Computed values

ordered Hf0.5Zr0.5O2 (space group No. 7), nitrogen–strontium defect pair (N(O)–Sr(Hf)), polar orthorhombic phase, Hf and Zr in alternate (001) planes, charge -1, on the O site with 2 Hf at 2.12 to 2.24 Å and 2 Zr at 2.15 to 2.26 Å, atom: Hf with 6 O at 2.00 to 2.25 Å and 1 N at 2.12 Å, 2.1 Å from the defect by r2SCAN => Hf Bader charge q (ground state) 2.58 e, shift in the QTAIM atomic charge of Hf from its value in the defect-free crystal -0.08 e
all-amorphous Al2O3-on-In3GaZn2O8 stack, In atom (bonded to 5 O at 2.20 to 2.46 Å and 1 Al at 2.89 Å; 1.8 Å from the defect's centre; 1.0 Å into the amorphous In3GaZn2O8 from the interface) at an O vacancy (charge 0; 0.6 Å into the amorphous In3GaZn2O8 from the interface) in a stack by r2SCAN ΔSCF on HSE06 geometries (remark: atoms' shifts narrowly missed their lab check; one small model of the interface) => ΔBE (In 3d, same atom, with defect minus without) -0.47 eV
Ge at the Ru/TiN coincidence phase boundary, (0001) plane of Ru against the Ti-terminated (111) plane of TiN, area per solute 1.01 nm², supercell with 16:13 surface cells, rotation angle 13.9°, in-plane strains in TiN of 0.3% and 0.3% by PBEsol (remark: not checked against measurements; an idealized interface, with no sites tried inside the TiN) => segregation energy at the most stable site, relative to a substitutional site in bulk Ru (negative = favorable segregation) -0.72 eV
gaseous LaCp2(SH), name: bis(cyclopentadienyl)(sulfanyl)lanthanum by G0W0@ωB97X-D3(BJ)//ωB97X-D3(BJ) (remark: not checked against measurements) => IE of occupied level 13, numbered from the top with degenerate levels merged 20.3 eV, IE of occupied level 14, numbered from the top with degenerate levels merged 22.4 eV, IE of occupied level 15, numbered from the top with degenerate levels merged 24.3 eV, IE of occupied level 16, numbered from the top with degenerate levels merged 25.2 eV, IE of occupied level 17, numbered from the top with degenerate levels merged 27.0 eV, IE of occupied level 18, numbered from the top with degenerate levels merged 27.5 eV
N at the O site near the SiO2-on-GaN polar-face interfaces, a-SiO2/GaN(000-1) N-face, interface 2, 1.2 Å into the a-SiO2, site bonded to 2 Si by HISS (remark: one site in one model; includes a wider rearrangement of the stack; not converged with the cell's size; the same calculation in HSE06 missed its lab check) => Hubbard U of the defect level, U_eff, with q = +2 as the middle charge state 1.27 eV, Hubbard U of the defect level, U_eff, with q = +1 as the middle charge state 2.16 eV, Hubbard U of the defect level, U_eff, with q = 0 as the middle charge state -0.77 eV
2H-AlN, germanium–germanium defect pair (Ge(Al)–Ge(Al)), charge +1, spin 1/2, about Cs symmetry, nucleus: N with 3 Al at 1.87 to 1.91 Å and 1 Ge at 1.96 Å, 1.96 Å from the atom with the most spin by HSE06 (remark: this charge is never the stable one) => Np↑ − Np↓ in the atom's PAW sphere 0.077 electrons
Mo(110), with half a layer of O in threefold hollows (2×1), one impact of a neutral 50 eV Ar atom, incident at 75° from the normal, on a line that passes 1.77 Å from O 1.1 Å above the top and 0.94 Å from O 1.1 Å above the top, slab at 0 K, at the moment of the greatest force on the projectile by RPBE on r2SCAN geometries (remark: not checked against measurements; one trajectory, not a mean) => potential energy V (zero for the slab at rest with the projectile far away) 5.43 eV
interstitial H defect in the near-interface region of a SiO2/4H-SiC(11-20) stack, site in a-SiO2 at 0.1 Å from interface no. 1, bound to 1 C in the +1 state and to 2 Si in the -1 state by TASK (remark: one site in one model; shallow levels aren't counted; its depth differs with its charge) => stable charge state at the VBM of 4H-SiC 1 e, defect charge state with the Fermi level at the conduction band edge of 4H-SiC -1 e
α-Al2O3 (space group R-3c), Ca on Al's site next to Cl on O's site, charge +2, spin 1, about C1 symmetry, nucleus: Al with 6 O at 1.80 to 2.11 Å, 5.9 Å from the atom with the most spin by DD-PBE0 on HSE06 geometries => spin density integrated over the atom's Voronoi cell -0.008 electrons
α-cristobalite SiO2(101) with 4.9 single silanols per nm², band of the bend of OH bonded to Ru (one mode per cell) at the reacting site after the step O-Ru(C5H5)* + H2O → O-Ru(OH)* + CpH (earlier: RuCp2 binds at O-H and loses Cp as CpH), 1.6 nm² cell by rev-vdW-DF2 (remark: not checked against measurements; the product may have lower forms) => infrared band strength per cell for out-of-plane polarisation 43 km/mol
otherwise H-covered Si(111), band of the Ge-Cl stretch of Cl bonded to Ge (one mode per cell) at the reacting site before the step Cl* + H* → HCl(g) (at two neighbouring top atoms (Ge-Cl and Ge-H)), 1.2 nm² cell by PBEsol (remark: not checked against measurements; rough, from few k-points) => infrared intensity per cell, sum of the two in-plane polarizations 0.0 km/mol
gas-phase protonolysis V(N(CH3)2)4 + CH3OH → V(N(CH3)2)3(CH3O) + HN(CH3)2 by transition-state theory with Eckart tunneling on ωB97M-V//ωB97X-D3(BJ) (remark: this method missed its lab check on rates) => log₁₀ of the second-order rate constant (cm³ molecule⁻¹ s⁻¹) in the infinite-pressure limit at 100 °C -17.2, log₁₀ of the second-order rate constant (cm³ molecule⁻¹ s⁻¹) in the infinite-pressure limit at 200 °C -16.7, log₁₀ of the second-order rate constant (cm³ molecule⁻¹ s⁻¹) in the infinite-pressure limit at 300 °C -16.4, log₁₀ of the second-order rate constant (cm³ molecule⁻¹ s⁻¹) in the infinite-pressure limit at 400 °C -16.1
initially clean Al(111) with 14.5 O atoms added per nm², recoil ejection of O from the surface, outward normal impulse on an outermost oxygen atom bound to the surface via 3 aluminum neighbors, 0.83 nm² simulation cell at 0 K by RPBE on r2SCAN geometries (remark: the same calculation in r2SCAN missed its lab check on differences between elements' cohesive energies) => vertical dissociation energy for removing a neutral oxygen atom at fixed geometry 7.90 eV
bixbyite In2O3, indium–oxygen divacancy (V(In)–V(O)), In site surrounded by 6 O atoms averaging 2.19 Å away, m_tot(q = +2) = 1 μB, m_tot(q = +1) = 0 μB by HSE06 + one-dimensional multiphonon theory (remark: one charge is never the lowest (negative U); a lower electronic state was found; other routes probably dominate; such values missed their lab check badly, and real capture can be far faster) => electron capture cross section by direct multiphonon emission at 300 K for the defect in charge state +2 1.5e-17 cm², electron capture cross section by direct multiphonon emission at 150 K for the defect in charge state +2 1.9e-17 cm², electron capture cross section by direct multiphonon emission at 450 K for the defect in charge state +2 1.2e-17 cm², direct multiphonon rate coefficient for electron capture at T = 300 K into the defect with initial charge q = +2 3.7e-10 cm³/s, Ea of the electron capture cross section around 300 K, defect initially in charge state +2 -0.01 eV
aqueous Si(OH)3-CH2Si(OH)3 + H2O reaction (Si–C cleavage, cluster model of SiC or SiCO), associative pathway in pure water, 3 extra explicit H2O by PBE0-D3(BJ)/SMD//B3LYP-D4 (remark: this method missed its lab check; in ωB97M-V/SMD it lies below a neighboring minimum, so is no barrier from that side) => ΔG_TS1 vs. isolated reactants (Si–O bond making plus 2 H transfers, T = 25 °C) 86.1 kJ/mol
β-phase Si3N4 (0001) surface with areal densities of 6.0 NH2/nm² and 6.0 NH/nm², band of the rock of NH2 bonded to Si (the 3rd highest in wavenumber of 3 such; one mode per cell) at the reacting site after the step N-HfCl(NH2)2* + NH3 → N-Hf(NH2)3* + HCl (earlier: HfCl4 binds at N-H and loses Cl as HCl, then NH3 replaces the grafted group's Cl with NH2, releasing HCl (twice)), supercell cross-section 1.5 nm² by PBEsol (remark: not checked against measurements; the product may have lower forms; less sure, as it couples to atoms that were held) => infrared band strength per cell for out-of-plane polarisation 5.0 km/mol
S at the Σ3 (111)[1-10] symmetric tilt grain boundary in bcc W, one solute atom per 0.70 nm² by r2SCAN (remark: only its sign was checked against measurements) => change in Griffith work of interfacial separation per solute atom (Rice-Wang, negative if embrittling), solute at the energetically preferred site on either fracture surface -2.17 eV, areal change in separation energy caused by the solute, for the most favorable site on either fracture surface -0.50 J/m2
amorphous gallium-zinc oxide (2:1 Ga:Zn), O atom (bonded to 2 Ga and 1 Zn; 3.76 Å from the defect) at an O vacancy holding two H (charge 0; as two H on metals; the missing O was bonded to 2 Ga and 2 Zn; nearest metals Ga at 2.2 Å, Ga at 2.4 Å, Zn at 2.5 Å, Zn at 2.6 Å and Ga at 3.6 Å) by HSE06 on r2SCAN geometries (remark: such values missed their lab check; a learned potential made the glass; the sign means little, as η is near 1) => electric quadrupole coupling constant C_Q of the O-17 nucleus -4.65 MHz
F on O's site in amorphous InGaZnO4, at an O site originally bonded to Ga at 1.86 Å, In at 2.17 Å, Zn at 2.18 Å, Zn at 2.19 Å by DD-PBE0 (remark: a learned potential made the glass; not checked against measurements; one site in one model) => Fermi level, counted upwards from the conduction band minimum, at which the ion takes two electrons and parts into a neutral O vacancy and a distant ion (charge +1) 0.18 eV
amorphous indium-gallium oxide (1:2 In:Ga), Ga atom (bonded to 5 O; 2.55 Å from the defect) at interstitial H (charge -1; as H on metal; nearest metals Ga at 1.5 Å, Ga at 2.5 Å, Ga at 3.0 Å, Ga at 3.1 Å and Ga at 3.3 Å) by LAK on r2SCAN geometries (remark: such values missed their lab check; a learned potential made the glass; usually not the lowest form at this charge) => nuclear quadrupole coupling constant C_Q of ⁷¹Ga 20.5 MHz
amorphous oxide with a metal composition of In:Ga:Zn = 3:1:1, Zn atom (bonded to 4 O; to 5 O without the defect; 2.07 Å from the defect) at an O vacancy with one H 3.9 Å away (charge +1; as H on metal; the missing O was bonded to 1 In and 3 Zn; the metals nearest to the vacant site are Zn at 2.0 Å, Zn at 2.1 Å, Zn at 2.4 Å, In at 2.5 Å and In at 3.0 Å) by HSE06 on r2SCAN geometries (remark: such values missed their lab check; a learned potential made the glass) => ⁶⁷Zn quadrupolar coupling constant C_Q -19.4 MHz
amorphous oxide with a metal composition of In:Ga:Zn = 1:2:1, Ga atom (neighbours O at 1.88, 1.89, 1.89, 1.92 and 2.24 Å; nearest metal Zn at 2.92 Å; 2.38 Å from the defect) at interstitial H (charge +1; as a hydroxyl; nearest metals Ga at 2.4 Å, Ga at 2.4 Å, Zn at 2.6 Å, Zn at 2.7 Å and In at 2.8 Å) by HSE06 on r2SCAN geometries (remark: such values missed their lab check; a learned potential made the glass; the sign means little, as η is near 1) => nuclear quadrupole coupling constant C_Q of ⁷¹Ga 16.9 MHz, asymmetry parameter of the nuclear quadrupole interaction 0.98
amorphous oxide with a metal composition of In:Ga:Zn = 2:3:1, O atom (bonded to 2 Ga and 1 Zn; 3.87 Å from the defect) at an O vacancy with one H 4.2 Å away (charge -1; as H on metal; the missing O was bonded to 2 In and 2 Ga; the metals nearest to the vacant site are In at 1.6 Å, Zn at 1.8 Å, Ga at 1.9 Å, Ga at 3.1 Å and Ga at 3.6 Å) by LAK on r2SCAN geometries (remark: such values missed their lab check; a learned potential made the glass; it may ionize in a larger cell; metals trap two of the electrons, and in HSE06 such forms are almost never as stable as charge +1) => electric quadrupole coupling constant C_Q of the O-17 nucleus 5.90 MHz
Rh_3 on clean monoclinic WO3(001), without surface reaction by rev-vdW-DF2 (remark: the same calculation in r2SCAN+rVV10 missed its lab check; an atom lies within the surface; the flat form isn't level) => energy of the heaped or upright form relative to the flat-lying form 0.57 eV